First-principles data

Sc<sub>2</sub>Se<sub>2</sub>Te (Immm, orthorhombic) by HSE06 => lattice constant a 3.971 Å, lattice constant b 5.366 Å, lattice constant c 12.67 Å
CrGaSe3 (P21/m), sheet, 2 layers by r²SCAN => electron affinity 4.8 eV
francium scandium silver chloride Fr<sub>2</sub>ScAgCl<sub>6</sub> (I4/mmm, tetragonal), point defect O<sub>Cl</sub>, 1-in-18 replacement by r²SCAN => substitution energy 2.1 eV
Ga<sub>4</sub>HgSb<sub>4</sub>Te (R3m, rhombohedral), (11-20) facet, 8.7 Å slab by r2SCAN+SOC (remark: doubtful: it includes the strain energy of another functional's geometry) => surface energy 0.4 J/m²